At the optB88-vdW//r2SCAN+rVV10 level, the reaction [C6H5S]* + HfCl4 → Cl* + [C6H5S]HfCl3 at a full inhibitor layer of benzenethiol (bound by PhSH → C6H5S* + ½ H2; 5.4 per nm²) on Cu(111) (clean surface) (A = 1.48 nm² per cell) (remark: not checked against measurements) shows a reaction energy from the separated reactants to the adsorbed products of 0.20 eV and a reaction energy from the separated reactants to the separated products of 0.97 eV.
At the RPBE//rev-vdW-DF2 level, the reaction Mo(PhEt)2* + O* → Mo(PhEt)* + cyclo[C(CH2CH3)CHCH(O)CHCHCH]* on Mo(111) (PhEt: ethylbenzene) (remark: this method puts whole depositions too far uphill) shows a reaction energy with each species adsorbed separately of -2.34 eV.
At the r2SCAN+rVV10//rev-vdW-DF2 level, the reaction COOH* → CO2* + H* on Si-terminated tetragonal MoSi2(112) (remark: not checked against measurements) shows a reaction energy with each species adsorbed separately of -0.83 eV.
At the r2SCAN on r2SCAN+rVV10 geometries level, the reaction B-N + HF → B-F + H-N of one molecule with one B-N bond in a-BN with sp² hybridization (attack at the B of one BN3 unit, 1.46 Å bond taken as typical, leaving N shared by 3 B at 121° and 129° to this bond) (remark: the same calculation in r2SCAN+rVV10 missed its lab check on reaction energies; the glass is a bond-switching model) shows a reaction energy ΔE referenced to the isolated molecule and the bare glass, negative if favorable of -0.44 eV.
At the rev-vdW-DF2 level, the reaction CHCHC* + O* → CCHC* + OH* on Rh(211) (remark: not checked against measurements) shows a reaction energy with each species adsorbed separately of 0.25 eV.
According to optB88-vdW//r2SCAN+rVV10, the reaction Ru(C5H5)(CO)2* + H2 → RuH(CO)2* + CpH on amorphous SiO2 with 4.1 OH per nm², carrying the product of O-H* + RuCpEt(CO)2 → O-Ru(C5H5)(CO)2* + C2H6 (A = 1.45 nm² per cell) (remark: not checked against measurements; one patch of a glass that a learned potential made; other bonds change too; the precursor's own reaction is doubtful; the slab has a lower form) has a reaction energy from the separated reactants to the adsorbed products of 1.09 eV and a by-product desorption energy of 0.38 eV.
At the r2SCAN+rVV10 level, the reaction AcOH → OAc* + H* (by O-H scission; AcOH = acetic acid) on Ru(0001) (clean surface) (A = 1.01 nm² per cell) (remark: not checked against measurements) shows a ΔE_rxn (separated reactants → adsorbed products, surface annealed) of -2.26 eV.
At the r2SCAN+rVV10//rev-vdW-DF2 level, the reaction Ni(iPr-amd)* → Ni(CH3CH(CH3)NC(CH3)NC(CH3)CH3)* + H* on Ni-terminated δ-Ni2Si(100) (axes b < a < c) (iPr-amd: N,N'-diisopropylacetamidinate) (remark: this method puts whole depositions too far uphill) shows a reaction energy with each species adsorbed separately of 0.09 eV.
At the rev-vdW-DF2 level, CCN* dissociation into CN* and C* on the Al-terminated Al₃Ti(110) surface (remark: not checked against measurements) shows a reaction energy with each species adsorbed separately of 1.23 eV.
At the HSE06-D3(BJ)//r2SCAN+rVV10 with a CCSD(T) cluster correction level, the reaction SiH2(g) → SiH2* (addition to dangling bonds; the Si atom bridges the two sites) at two bonded surface atoms (bare Ge and bare Ge) on otherwise H-covered Si(110) (1.25 nm² cell) (remark: not checked against measurements; a structure isn't fully relaxed) shows a reaction energy from separated reactants to product of -2.84 eV.
At the r2SCAN+rVV10//rev-vdW-DF2 level, the reaction of adsorbed Hf(NH₂)Cl₃ to give adsorbed Hf(HCl)(NH)Cl₂ on a slab of HfN(100) terminated by Hf/N (remark: this method puts whole depositions too far uphill; the program warned about an electronic state) shows a reaction energy with each species adsorbed separately of 3.06 eV.
According to r2SCAN+rVV10//rev-vdW-DF2, the bond scission of adsorbed SiBrCH₃ that gives CH₃* and SiBr* on Si-terminated WSi₂(112) with the tetragonal crystal structure (remark: not checked against measurements) has a reaction energy with each species adsorbed separately of -0.18 eV.
At the RPBE//rev-vdW-DF2 level, SiHI₂* → SiHI* + I* on the Si-terminated Mo₃Si(110) surface (remark: not checked against measurements) shows a reaction energy with each species adsorbed separately of -0.07 eV.
At the r2SCAN+rVV10//rev-vdW-DF2 level, scission of surface-bound CH₃C into surface-bound CH₃ and a carbon adatom on the Ni/Si termination of NiSi(111) (remark: not checked against measurements; the surface itself rearranges) shows a reaction energy with each species adsorbed separately of -0.30 eV.
According to PBE0-D3(BJ) on r2SCAN+rVV10 geometries, the reaction As-As + H2O → As-OH + H-As of one molecule with one As-As bond in a-As₂Se₃ (arithmetic mean across 3 typical bonds) (remark: the same calculation in r2SCAN+rVV10 missed its lab check on reaction energies; a learned potential made the glass; many such bonds gave no path; at some sites the attacked bond doesn't fully break) has a reaction energy ΔE referenced to the isolated molecule and the bare glass, negative if favorable of 1.01 eV.
At the rev-vdW-DF2//r2SCAN+rVV10 level, the reaction HfCp(NMe2)3 → C11H22HfN3* + H* (by C-H scission; HfCp(NMe2)3 = (cyclopentadienyl)tris(dimethylamido)hafnium) at a full inhibitor layer of pyrrole (bound by pyrrole → C4H4N* + ½ H2; 4.7 per nm²), less one molecule per cell, on bare W(110) (1.48 nm² cell) (remark: not checked against measurements; a product has no bond to the surface, and might desorb) shows a reaction energy from the separated reactants to the adsorbed products of -0.22 eV.